Computed values

Q: What does DFT-LDA give for monoclinic SnGe₂O₆ (space group C2) (remark: doubtful: it includes the strain energy of another functional's geometry)?
A: The mixing enthalpy with respect to P3221 GeO₂ and P3221 SnO₂ is -5.889 meV atom⁻¹.